Relaxed structures from a DFT study of Si on Al's site next to Te on As's site in AlAs (F-43m)

They can include metastable forms and reference structures, such as a clean host or a free molecule. Learned potentials proposed many of the starting structures, and made any amorphous part.

A periodic cell (Al127As127SiTe), relaxed in DD-r2SCAN (12.1% exact exchange):
256
Lattice="-11.3351 11.3351 11.3351 11.3351 -11.3351 11.3351 11.3351 11.3351 -11.3351" pbc="T T T"
Al 11.254 8.46 -8.421
As 7.078 7.081 -7.078
As 12.743 7.077 -7.066
As 9.887 9.934 -7.053
Al 5.663 5.661 -5.661
Al 11.326 5.656 -5.653
Al 8.481 8.496 -5.648
As 4.249 7.083 -4.248
As 9.912 7.081 -4.244
As 7.074 9.919 -4.24
Al 16.998 2.84 -2.84
Al 8.495 5.661 -2.829
Al 14.166 5.667 -2.834
Al 5.66 8.5 -2.827
Al 11.333 8.497 -2.83
Al 2.832 11.334 -2.834
Al 8.502 11.331 -2.829
Al 5.673 14.148 -2.839
Al 2.877 17.016 -2.82
As 12.754 1.417 -1.417
As 18.413 1.423 -1.42
As 4.249 4.25 -1.416
As 9.915 4.245 -1.416
As 15.584 4.253 -1.418
As 7.082 7.083 -1.415
As 12.751 7.082 -1.416
As 4.247 9.919 -1.414
As 9.92 9.915 -1.415
As 7.091 12.745 -1.414
As 4.256 15.542 -1.422
Al 5.668 -0.009 0.025
Al 11.337 0.002 0
Al 16.998 0.002 -0.004
Al 2.831 2.841 0.003
Al 8.497 2.825 -0.001
Al 14.168 2.835 -0.001
Al 5.667 5.667 0.002
Al 11.332 5.664 0
Al 2.833 8.501 0.001
Al 8.5 8.5 0.001
Al 5.668 11.334 0.001
Al 2.84 14.147 -0.007
Al 0.009 17.002 0.025
As 12.751 -1.418 1.416
As 18.413 -1.416 1.418
As 4.258 1.435 1.426
As 9.919 1.418 1.417
As 15.584 1.415 1.414
As 12.751 4.25 1.416
As 1.416 4.257 1.418
As 7.09 4.254 1.417
As -1.415 7.086 1.414
As 4.252 7.085 1.418
As 9.918 7.084 1.415
As 1.417 9.918 1.416
As 7.085 9.917 1.418
As 4.253 12.746 1.424
As -1.418 12.75 1.417
As 1.419 15.569 1.414
Al 5.668 -2.809 2.825
Al 11.337 -2.834 2.836
Al 16.998 -2.838 2.836
Al 8.507 0.003 2.837
Al 14.167 -0.002 2.832
Al 19.818 0.005 2.838
Al 5.679 2.848 2.843
Al 11.335 2.835 2.836
Al 16.997 2.833 2.83
Al -0.005 2.852 2.838
Al 2.837 5.671 2.836
Al 8.507 5.669 2.837
Al 14.167 5.667 2.833
Al 0.002 8.502 2.832
Al 5.671 8.501 2.836
Al 11.333 8.501 2.831
Al -2.835 11.335 2.836
Al 2.834 11.332 2.836
Al 8.5 11.337 2.833
Al -0.004 14.163 2.837
Al 5.675 14.179 2.82
Al 2.808 17.002 2.825
Al 2.875 0.081 2.915
As 15.584 -1.42 4.249
As 12.751 1.412 4.246
As 15.583 4.243 4.244
As -4.244 7.087 4.244
As 1.42 7.086 4.249
As 12.745 7.082 4.245
As -1.412 9.919 4.246
As 9.917 9.918 4.249
As 7.08 12.756 4.246
As 4.247 15.595 4.236
As 12.754 -4.251 4.251
As 4.258 -1.408 4.269
As 9.919 -1.417 4.252
As 1.4 1.448 4.282
As 7.089 1.42 4.254
As 18.412 1.421 4.255
As -1.422 4.258 4.255
As 4.254 4.257 4.257
As 9.923 4.254 4.255
As 7.09 7.085 4.254
As 4.251 9.916 4.251
As -4.255 12.747 4.255
As 1.416 12.75 4.252
As -1.421 15.581 4.254
Al 2.831 -2.831 5.675
Al 8.497 -2.835 5.659
Al 14.168 -2.835 5.669
Al -0.005 0.005 5.686
Al 5.679 0.009 5.682
Al 11.335 0.002 5.669
Al 16.997 -0.004 5.667
Al -2.838 2.838 5.672
Al 8.508 2.837 5.671
Al 14.164 2.83 5.664
Al 2.838 2.853 5.687
Al 0.004 5.673 5.667
Al 5.673 5.672 5.674
Al 11.349 5.66 5.678
Al -2.83 8.506 5.664
Al 2.835 8.502 5.669
Al 8.51 8.5 5.672
Al -5.66 11.321 5.678
Al -0.002 11.335 5.669
Al 5.666 11.338 5.662
Al -2.837 14.162 5.671
Al 2.835 14.173 5.659
As 4.249 -4.25 7.084
As 9.915 -4.25 7.079
As 1.416 -1.416 7.091
As 7.09 -1.417 7.088
As 12.751 -1.418 7.084
As -1.422 1.421 7.092
As 4.254 1.423 7.091
As 9.923 1.421 7.088
As 15.583 1.41 7.077
As -4.253 4.252 7.086
As 1.416 4.261 7.095
As 7.092 4.255 7.089
As 12.774 4.251 7.085
As -1.41 7.087 7.077
As 4.252 7.086 7.087
As 9.933 7.088 7.094
As -4.251 9.896 7.085
As 1.418 9.919 7.084
As 7.081 9.918 7.078
As -7.088 12.737 7.094
As -1.421 12.747 7.088
As 4.25 12.755 7.079
As -4.256 15.578 7.089
As 1.417 15.579 7.088
Al 11.326 -8.487 8.49
Al 8.495 -5.663 8.495
Al 14.166 -5.668 8.501
Al 5.667 -2.832 8.501
Al 11.332 -2.834 8.498
Al 2.837 0.002 8.505
Al 8.507 0.003 8.503
Al 0.004 2.833 8.507
Al 5.673 2.84 8.506
Al 11.349 2.844 8.494
Al -2.814 5.662 8.496
Al 2.835 5.674 8.508
Al 8.511 5.673 8.507
Al -5.681 8.459 8.515
Al 0 8.502 8.501
Al 5.668 8.504 8.501
Al 11.344 8.526 8.5
Al -2.844 11.321 8.494
Al 2.834 11.337 8.498
Al 8.487 11.344 8.49
Al -5.673 14.159 8.507
Al -0.003 14.163 8.503
As 12.743 -9.9 9.911
As 9.912 -7.078 9.915
As 7.082 -4.249 9.917
As 12.751 -4.25 9.916
As 4.252 -1.416 9.919
As 9.918 -1.419 9.918
As 1.42 1.415 9.92
As 7.09 1.42 9.919
As 12.745 1.411 9.916
As -1.41 4.243 9.921
As 4.252 4.253 9.92
As 9.933 4.26 9.922
As -4.208 7.079 9.913
As 1.416 7.087 9.921
As 7.085 7.085 9.919
As 12.739 7.082 9.916
As -7.083 9.93 9.916
As -1.411 9.925 9.916
As 4.25 9.919 9.916
As 9.9 9.927 9.911
As -4.261 12.737 9.922
Si -7.68 7.679 10.514
Al 11.254 -11.255 11.294
Al 8.481 -8.482 11.33
Al 5.66 -5.661 11.334
Al 11.333 -5.664 11.331
Al 2.833 -2.833 11.335
Al 8.5 -2.833 11.334
Al 0.002 -0.002 11.336
Al 5.671 0.002 11.335
Al 11.333 -0.003 11.335
Al -2.83 2.83 11.34
Al 2.835 2.835 11.336
Al 8.51 2.838 11.334
Al -5.682 5.681 11.292
Al 0 5.667 11.336
Al 5.668 5.667 11.337
Al -2.812 8.494 11.328
Al 2.833 8.502 11.336
Al 8.494 8.504 11.338
As 4.251 1.417 12.75
As -4.251 4.251 12.73
Te -9.829 9.828 12.662
As -4.234 9.915 12.749
As 9.887 -9.887 12.768
As 7.074 -7.074 12.753
As 4.247 -4.248 12.753
As 1.417 -1.418 12.752
As 7.085 -1.416 12.751
As -1.413 1.412 12.753
As 1.418 4.25 12.753
As 7.081 4.244 12.752
As -7.083 7.082 12.764
As -1.411 7.082 12.759
As 4.25 7.082 12.753
As 9.9 7.077 12.761
Al 8.502 -5.663 14.165
Al 5.668 -2.833 14.168
Al 2.834 0.002 14.166
Al -0.002 2.835 14.168
Al 5.666 2.828 14.172
Al -2.844 5.66 14.155
Al 2.834 5.664 14.171
Al 8.487 5.656 14.178
As 4.253 -1.41 15.58
As 1.416 1.418 15.584
As 4.25 4.245 15.589
As -1.421 4.254 15.581
As -4.261 7.088 15.571
Al 5.673 -5.673 16.982
Al 2.84 -2.841 16.981
Al -0.004 0.003 16.997
Al -2.837 2.837 16.996
Al 2.835 2.825 17.007
Al -5.673 5.673 16.993
Al -0.003 5.669 16.997
As 4.256 -4.256 18.376
As 1.419 -1.42 18.403
As -1.421 1.42 18.415
As -4.256 4.255 18.412
As 1.417 4.254 18.413
Al 2.808 -0.009 19.836

A periodic cell (Al127As127SiTe, charge +2), relaxed in r2SCAN:
256
Lattice="-11.3575 11.3575 11.3575 11.3575 -11.3575 11.3575 11.3575 11.3575 -11.3575" pbc="T T T"
As 12.788 7.07 -7.059
As 9.92 9.953 -7.081
Al 5.671 5.672 -5.672
Al 8.498 8.506 -5.659
Al 11.342 5.646 -5.645
As 7.094 4.253 -4.255
As 4.258 7.1 -4.259
As 9.934 7.095 -4.252
As 7.093 9.94 -4.254
As 12.78 4.246 -4.246
Al 5.692 14.178 -2.853
Al 2.887 17.005 -2.87
Al 5.674 2.839 -2.835
Al 11.354 2.829 -2.831
Al 17.028 2.846 -2.846
Al 8.511 5.672 -2.832
Al 14.193 5.676 -2.831
Al 5.675 8.516 -2.836
Al 11.352 8.511 -2.826
Al 2.841 11.35 -2.841
Al 8.52 11.352 -2.836
As 12.779 1.417 -1.418
As 18.449 1.423 -1.423
As 4.261 4.267 -1.422
As 9.932 4.251 -1.418
As 15.616 4.259 -1.418
As 7.098 7.1 -1.419
As 12.775 7.095 -1.415
As 4.257 9.936 -1.418
As 9.937 9.937 -1.417
As 1.419 12.769 -1.421
As 7.101 12.772 -1.418
As 4.265 15.594 -1.426
As 1.453 18.46 -1.416
Al 5.703 -0.002 0.037
Al 11.364 0 0.003
Al 17.023 0.005 -0.007
Al 8.516 2.833 0.005
Al 14.195 2.839 -0.001
Al 2.837 2.876 0.002
Al 5.681 5.687 0.003
Al 11.353 5.673 0.002
Al 2.838 8.519 0.001
Al 8.517 8.517 0.002
Al 5.68 11.35 -0.002
Al 0 11.351 0.003
Al 2.844 14.172 -0.005
Al 0.002 17.011 0.037
As 7.125 -1.419 1.421
As 12.779 -1.418 1.422
As 18.438 -1.42 1.42
As 9.943 1.422 1.42
As 15.613 1.42 1.419
As 4.287 1.459 1.408
As 1.419 4.276 1.42
As 7.111 4.271 1.417
As 12.777 4.258 1.418
As -1.421 7.101 1.419
As 4.262 7.102 1.421
As 9.94 7.1 1.418
As 1.417 9.935 1.422
As 7.099 9.936 1.42
As 4.26 12.769 1.42
As 1.418 15.589 1.421
Al 5.703 -2.803 2.837
Al 11.364 -2.837 2.839
Al 17.023 -2.847 2.845
Al 14.196 0.002 2.842
Al 19.849 -0.006 2.834
Al 11.362 2.843 2.841
Al 17.033 2.837 2.835
Al 0.005 2.866 2.834
Al 2.846 5.692 2.845
Al 8.528 5.687 2.843
Al 14.198 5.677 2.832
Al -0.003 8.519 2.842
Al 5.683 8.52 2.843
Al 11.357 8.521 2.833
Al -2.844 11.352 2.841
Al 2.836 11.351 2.839
Al 8.514 11.359 2.835
Al 5.675 14.191 2.833
Al 2.802 17.011 2.837
Al 8.538 0.013 2.852
Al 5.711 2.872 2.855
Al -0.013 14.176 2.852
Al 2.998 0.142 2.982
Al -0.143 19.716 2.982
As 4.26 15.63 4.244
As 12.779 -4.257 4.256
As 18.449 -4.263 4.263
As 4.287 -1.431 4.298
As 9.943 -1.42 4.261
As 15.613 -1.42 4.26
As 1.404 1.437 4.277
As 7.106 1.425 4.265
As 12.777 1.423 4.262
As 18.454 1.419 4.259
As -1.42 4.26 4.259
As 4.262 4.266 4.263
As 9.942 4.262 4.262
As 15.615 4.256 4.254
As -4.257 7.099 4.254
As 1.42 7.101 4.26
As 7.106 7.099 4.265
As 12.776 7.097 4.251
As -1.423 9.938 4.262
As 4.257 9.935 4.256
As 9.935 9.938 4.254
As -4.263 12.772 4.262
As 1.419 12.772 4.261
As 7.095 12.78 4.255
As -1.426 15.608 4.265
Al 5.674 -5.674 5.679
Al 11.354 -5.67 5.668
Al 2.837 -2.837 5.715
Al 8.516 -2.835 5.672
Al 14.195 -2.84 5.679
Al 0.005 -0.006 5.705
Al 5.711 0.015 5.712
Al 11.362 0.002 5.683
Al 17.033 -0.005 5.676
Al -2.835 2.834 5.674
Al 8.528 2.847 5.687
Al 14.201 2.838 5.678
Al 2.851 2.859 5.699
Al 0.004 5.682 5.676
Al 5.685 5.686 5.685
Al 11.363 5.682 5.673
Al -2.839 8.513 5.678
Al 2.84 8.52 5.679
Al 8.524 8.523 5.681
Al -0.002 11.352 5.683
Al 5.67 11.361 5.668
Al -2.848 14.186 5.687
Al 2.834 14.199 5.672
As 7.094 -7.094 7.093
As 12.78 -7.086 7.086
As 4.261 -4.262 7.107
As 9.932 -4.258 7.09
As 1.419 -1.42 7.116
As 7.111 -1.423 7.111
As 12.777 -1.421 7.098
As -1.42 1.419 7.1
As 4.262 1.423 7.105
As 9.942 1.422 7.102
As 15.615 1.415 7.096
As -4.254 4.254 7.093
As 1.417 4.264 7.104
As 7.104 4.263 7.103
As 12.775 4.263 7.103
As -1.415 7.099 7.096
As 4.257 7.099 7.098
As 9.953 7.097 7.112
As -4.264 9.94 7.103
As 1.421 9.938 7.098
As 7.085 9.935 7.086
As -7.098 12.762 7.112
As -1.423 12.772 7.102
As 4.257 12.783 7.09
Al 11.342 -8.485 8.486
Al 8.511 -5.671 8.511
Al 14.193 -5.67 8.516
Al 5.681 -2.837 8.527
Al 11.353 -2.838 8.513
Al 2.846 0.005 8.531
Al 8.528 0.003 8.527
Al 0.004 2.837 8.521
Al 5.685 2.846 8.526
Al 11.363 2.834 8.522
Al -2.821 5.665 8.504
Al 2.841 5.682 8.522
Al 8.518 5.683 8.523
Al -5.648 8.47 8.487
Al 0.007 8.516 8.516
Al 5.67 8.521 8.516
Al 11.359 8.555 8.493
Al -2.834 11.351 8.522
Al 2.837 11.361 8.513
Al 8.484 11.372 8.486
As 12.788 -9.899 9.909
As 9.934 -7.092 9.934
As 7.098 -4.259 9.939
As 12.775 -4.255 9.934
As 4.262 -1.418 9.942
As 9.94 -1.422 9.94
As 1.42 1.42 9.941
As 7.106 1.425 9.939
As -1.415 4.256 9.939
As 4.257 4.259 9.938
As 9.953 4.272 9.937
As -4.237 7.092 9.932
As 1.421 7.099 9.939
As 7.09 7.096 9.936
As -7.103 9.904 9.942
As -1.412 9.938 9.936
As 4.254 9.939 9.934
As 9.898 9.926 9.909
As -4.273 12.762 9.937
Si -8.399 8.399 11.238
Al 8.498 -8.498 11.346
Al -5.648 5.648 11.31
Al 5.675 -5.675 11.355
Al 11.352 -5.666 11.351
Al 2.838 -2.838 11.358
Al 8.517 -2.838 11.357
Al -0.003 0.002 11.358
Al 5.683 0.004 11.359
Al -2.839 2.838 11.352
Al 2.839 2.84 11.359
Al 8.524 2.841 11.362
Al 0.007 5.677 11.356
Al 5.67 5.676 11.361
Al -2.815 8.513 11.352
Al 2.838 8.519 11.359
Al 8.481 8.52 11.36
As -7.103 7.102 12.744
Te -9.908 9.908 12.747
As 9.92 -9.92 12.792
As 7.093 -7.093 12.78
As 4.257 -4.258 12.775
As 1.417 -1.418 12.775
As 7.099 -1.42 12.776
As -1.423 1.423 12.777
As 4.257 1.417 12.775
As 9.935 1.414 12.777
As 7.085 4.246 12.774
As -4.264 4.263 12.779
As 1.421 4.258 12.777
As -1.412 7.097 12.778
As 4.254 7.095 12.779
As 9.898 7.07 12.766
Al 8.52 -5.676 14.192
Al 5.68 -2.841 14.19
Al 2.836 0 14.19
Al -0.002 2.843 14.192
Al 5.67 2.829 14.2
Al 8.484 5.646 14.212
Al -2.834 5.682 14.191
Al 2.837 5.673 14.201
As 4.26 -1.419 15.609
As 1.419 1.422 15.611
As -1.423 4.262 15.612
As 4.257 4.251 15.622
As -4.273 7.097 15.601
Al 5.692 -5.693 17.017
Al 2.844 -2.845 17.011
Al -0.013 0.013 17.016
Al 5.675 -0.007 17.031
Al -2.848 2.847 17.026
Al 2.834 2.833 17.038
As 4.265 -4.265 18.434
As 1.418 -1.419 18.429
As -1.426 1.425 18.447
Al 2.802 -0.002 19.851
Al -0.143 0.142 22.556

A periodic cell (Al127As127SiTe), relaxed in r2SCAN:
256
Lattice="-11.3575 11.3575 11.3575 11.3575 -11.3575 11.3575 11.3575 11.3575 -11.3575" pbc="T T T"
Al 11.276 8.477 -8.437
As 7.092 7.095 -7.092
As 12.768 7.091 -7.08
As 9.906 9.954 -7.067
Al 5.674 5.673 -5.673
Al 11.348 5.667 -5.664
Al 8.498 8.513 -5.659
As 4.257 7.097 -4.256
As 9.931 7.095 -4.252
As 7.088 9.939 -4.249
Al 17.031 2.845 -2.845
Al 8.512 5.673 -2.835
Al 14.194 5.679 -2.84
Al 5.672 8.517 -2.833
Al 11.355 8.514 -2.835
Al 2.838 11.357 -2.84
Al 8.519 11.354 -2.834
Al 5.684 14.176 -2.845
Al 2.881 17.049 -2.826
As 12.779 1.42 -1.42
As 18.449 1.426 -1.423
As 4.258 4.258 -1.419
As 9.934 4.254 -1.419
As 15.614 4.262 -1.421
As 7.096 7.097 -1.418
As 12.776 7.096 -1.419
As 4.256 9.939 -1.416
As 9.939 9.935 -1.418
As 7.105 12.77 -1.417
As 4.264 15.573 -1.425
Al 5.68 -0.008 0.025
Al 11.36 0.002 -0.001
Al 17.032 0.002 -0.004
Al 2.836 2.847 0.003
Al 8.514 2.831 -0.001
Al 14.196 2.841 -0.001
Al 5.678 5.678 0.002
Al 11.355 5.675 0
Al 2.838 8.518 0.001
Al 8.517 8.517 0.001
Al 5.679 11.357 0.001
Al 2.846 14.175 -0.007
Al 0.007 17.035 0.025
As 12.777 -1.421 1.419
As 18.45 -1.419 1.421
As 4.266 1.438 1.429
As 9.939 1.421 1.42
As 15.614 1.418 1.417
As 1.418 4.265 1.421
As 7.104 4.262 1.419
As 12.776 4.258 1.419
As -1.418 7.1 1.417
As 4.261 7.099 1.42
As 9.937 7.098 1.418
As 1.42 9.938 1.419
As 7.099 9.937 1.42
As -1.421 12.776 1.42
As 4.261 12.771 1.426
As 1.422 15.6 1.417
Al 5.68 -2.815 2.832
Al 11.36 -2.84 2.841
Al 17.032 -2.843 2.842
Al 8.524 0.003 2.843
Al 14.195 -0.002 2.837
Al 19.857 0.005 2.844
Al 11.358 2.84 2.841
Al 17.031 2.839 2.836
Al -0.005 2.858 2.844
Al 5.69 2.854 2.848
Al 2.843 5.683 2.842
Al 8.523 5.68 2.842
Al 14.195 5.678 2.839
Al 0.002 8.519 2.837
Al 5.682 8.518 2.842
Al 11.356 8.517 2.837
Al -2.84 11.357 2.841
Al 2.84 11.355 2.841
Al 8.517 11.359 2.839
Al -0.004 14.191 2.843
Al 5.686 14.206 2.826
Al 2.814 17.035 2.832
Al 2.88 0.081 2.92
As 4.256 15.625 4.245
As 12.779 -4.259 4.259
As 4.266 -1.411 4.277
As 9.939 -1.42 4.26
As 15.614 -1.423 4.257
As 7.103 1.423 4.263
As 12.776 1.415 4.254
As 18.448 1.424 4.264
As 1.403 1.451 4.29
As -1.425 4.266 4.264
As 4.262 4.265 4.265
As 9.942 4.262 4.263
As 15.613 4.252 4.252
As -4.252 7.101 4.252
As 1.423 7.1 4.257
As 7.103 7.099 4.262
As 12.77 7.096 4.254
As -1.415 9.938 4.254
As 4.259 9.935 4.259
As 9.937 9.938 4.258
As -4.263 12.773 4.263
As 1.419 12.776 4.26
As 7.095 12.781 4.255
As -1.423 15.612 4.263
Al 2.836 -2.837 5.686
Al 8.514 -2.841 5.671
Al 14.196 -2.841 5.68
Al -0.005 0.005 5.697
Al 5.69 0.009 5.693
Al 11.358 0.002 5.68
Al 17.031 -0.004 5.678
Al -2.844 2.843 5.683
Al 8.525 2.842 5.682
Al 14.192 2.835 5.675
Al 2.844 2.859 5.699
Al 0.004 5.684 5.678
Al 5.685 5.683 5.685
Al 11.371 5.671 5.688
Al -2.836 8.523 5.675
Al 2.841 8.519 5.68
Al 8.526 8.517 5.683
Al -5.671 11.344 5.688
Al -0.002 11.357 5.68
Al 5.677 11.36 5.673
Al -2.843 14.19 5.682
Al 2.841 14.201 5.671
As 4.258 -4.258 7.098
As 9.934 -4.258 7.093
As 1.418 -1.419 7.105
As 7.104 -1.42 7.102
As 12.776 -1.421 7.098
As -1.425 1.424 7.106
As 4.262 1.426 7.105
As 9.942 1.424 7.102
As 15.613 1.413 7.091
As -4.261 4.261 7.1
As 1.418 4.269 7.109
As 7.106 4.264 7.103
As 12.799 4.259 7.099
As -1.413 7.101 7.091
As 4.26 7.1 7.101
As 9.952 7.101 7.107
As -4.259 9.916 7.098
As 1.42 9.938 7.098
As 7.095 9.937 7.092
As -7.102 12.763 7.108
As -1.424 12.773 7.102
As 4.258 12.78 7.093
As -4.264 15.609 7.103
As 1.42 15.61 7.102
Al 11.348 -8.504 8.507
Al 8.512 -5.674 8.512
Al 14.194 -5.68 8.518
Al 5.678 -2.837 8.517
Al 11.355 -2.84 8.515
Al 2.843 0.002 8.522
Al 8.524 0.002 8.519
Al 0.004 2.839 8.523
Al 5.684 2.845 8.523
Al 11.371 2.849 8.51
Al -2.819 5.673 8.512
Al 2.84 5.685 8.525
Al 8.528 5.684 8.523
Al -5.692 8.477 8.531
Al 0 8.519 8.518
Al 5.679 8.52 8.518
Al 11.365 8.543 8.517
Al -2.849 11.344 8.51
Al 2.839 11.36 8.515
Al 8.504 11.366 8.507
Al -5.684 14.187 8.523
Al -0.003 14.191 8.519
As 12.768 -9.92 9.93
As 9.931 -7.092 9.934
As 7.096 -4.257 9.937
As 12.776 -4.258 9.936
As 4.261 -1.419 9.939
As 9.937 -1.422 9.938
As 1.423 1.418 9.94
As 7.103 1.423 9.939
As 12.77 1.414 9.935
As -1.413 4.252 9.941
As 4.26 4.262 9.94
As 9.952 4.268 9.941
As -4.216 7.093 9.932
As 1.419 7.101 9.941
As 7.099 7.099 9.939
As 12.762 7.095 9.935
As -1.414 9.944 9.935
As 4.258 9.938 9.936
As 9.919 9.947 9.93
As -7.096 9.952 9.935
As -4.268 12.763 9.941
Si -7.693 7.693 10.533
Al 11.276 -11.277 11.316
Al -5.692 5.692 11.316
Al 8.498 -8.498 11.353
Al 5.672 -5.672 11.356
Al 11.355 -5.675 11.354
Al 2.838 -2.839 11.358
Al 8.517 -2.839 11.356
Al 0.002 -0.002 11.359
Al 5.682 0.002 11.357
Al 11.356 -0.003 11.357
Al -2.836 2.835 11.362
Al 2.84 2.841 11.358
Al 8.526 2.843 11.356
Al 0 5.678 11.359
Al 5.679 5.679 11.36
Al -2.818 8.511 11.351
Al 2.839 8.519 11.358
Al 8.51 8.521 11.361
Te -9.846 9.845 12.685
As 9.906 -9.907 12.794
As 7.088 -7.088 12.778
As 4.256 -4.256 12.778
As 1.42 -1.421 12.778
As 7.099 -1.419 12.776
As -1.415 1.415 12.778
As 4.259 1.42 12.775
As -4.259 4.259 12.755
As 1.42 4.258 12.778
As 7.095 4.253 12.777
As -7.096 7.095 12.792
As -1.414 7.096 12.784
As 4.258 7.096 12.778
As 9.919 7.091 12.786
As -4.243 9.935 12.775
Al 8.519 -5.674 14.193
Al 5.679 -2.838 14.196
Al 2.84 0.002 14.195
Al -0.002 2.84 14.197
Al 5.677 2.834 14.199
Al -2.849 5.671 14.183
Al 2.839 5.675 14.199
Al 8.504 5.667 14.206
As 4.261 -1.413 15.611
As 1.419 1.421 15.615
As -1.424 4.262 15.612
As 4.258 4.254 15.62
As -4.268 7.101 15.602
Al 5.684 -5.685 17.016
Al 2.846 -2.846 17.015
Al -0.004 0.003 17.031
Al -2.843 2.842 17.03
Al 2.84 2.831 17.04
Al -5.684 5.684 17.027
Al -0.003 5.68 17.031
As 4.264 -4.265 18.413
As 1.422 -1.423 18.44
As -4.264 4.264 18.448
As 1.42 4.262 18.45
As -1.423 1.423 18.451
Al 2.814 -0.008 19.874
